{"compound": "Cl4Ga2Hg3S2", "space_group": "C2/m", "method": "HSEsol", "remark": "without LO-TO splitting", "top zone-centre optical mode [cm⁻¹]": 389}